First-principles data

[r2SCAN meta-GGA] Sr₅LaZn₆ (Cmmm): elastic constant (C11) = 61.3 GPa, elastic constant (C12) = 13.4 GPa, elastic constant (C13) = 19.2 GPa, elastic constant (C22) = 60.8 GPa, elastic constant (C23) = 18.5 GPa, elastic constant (C33) = 57.4 GPa
[r2SCAN meta-GGA] La₂C₂S (C2/c): elastic constant (C44) = 36.4 GPa, elastic constant (C55) = 44.4 GPa, elastic constant (C66) = 64.0 GPa, elastic constant (C15) = 3.2 GPa, elastic constant (C25) = -15.9 GPa, elastic constant (C35) = 23.9 GPa
[r2SCAN meta-GGA] CrGe₂ (Pnma): elastic constant (C44) = 88.1 GPa, elastic constant (C55) = 81.2 GPa, elastic constant (C66) = 83.9 GPa
[r2SCAN meta-GGA] La4RuSi (C2/c): elastic constant (C11) = 69.8 GPa, elastic constant (C12) = 24.6 GPa, elastic constant (C13) = 28.5 GPa, elastic constant (C22) = 53.0 GPa, elastic constant (C23) = 17.4 GPa, elastic constant (C33) = 70.2 GPa
[r2SCAN meta-GGA] Y8Mg (Fmmm): elastic constant (C11) = 53.9 GPa, elastic constant (C12) = 34.5 GPa, elastic constant (C13) = 25.4 GPa, elastic constant (C22) = 48.6 GPa, elastic constant (C23) = 35.5 GPa, elastic constant (C33) = 54.5 GPa
[r2SCAN meta-GGA] Ca₆Mg₅Ag (Cmmm): elastic constant (C11) = 58.8 GPa, elastic constant (C12) = 3.7 GPa, elastic constant (C13) = 22.0 GPa, elastic constant (C22) = 55.3 GPa, elastic constant (C23) = 24.0 GPa, elastic constant (C33) = 37.0 GPa
[r2SCAN meta-GGA] YZn₂ (Imma): elastic constant (C44) = 44.9 GPa, elastic constant (C55) = 59.1 GPa, elastic constant (C66) = 43.6 GPa
[r2SCAN meta-GGA] YVO4 (Cmcm): elastic constant (C11) = 178 GPa, elastic constant (C12) = 44.8 GPa, elastic constant (C13) = 78.0 GPa, elastic constant (C22) = 72.4 GPa, elastic constant (C23) = 39.3 GPa, elastic constant (C33) = 147 GPa
[r2SCAN+rVV10] C₂₀H₁₂FeN₈Pd (P1̄): elastic constant (C11) = 73.9 GPa, elastic constant (C12) = 56.6 GPa, elastic constant (C13) = 2.0 GPa, elastic constant (C22) = 70.4 GPa, elastic constant (C23) = 1.5 GPa, elastic constant (C33) = 39.6 GPa
[r2SCAN meta-GGA] Ca₃Pd₂P₃ (Cmcm): elastic constant (C44) = 43.7 GPa, elastic constant (C55) = 48.6 GPa, elastic constant (C66) = 34.8 GPa
[r2SCAN meta-GGA] ErCr2Si2 (I4/mmm): elastic constant (C11) = 158 GPa, elastic constant (C12) = 82.1 GPa, elastic constant (C13) = 57.9 GPa, elastic constant (C33) = 227 GPa, elastic constant (C44) = 88.7 GPa, elastic constant (C66) = 74.5 GPa
[r2SCAN meta-GGA] NpO₂ (Fm3̄m): elastic constant (C11) = 395 GPa, elastic constant (C12) = 121 GPa, elastic constant (C44) = 42.5 GPa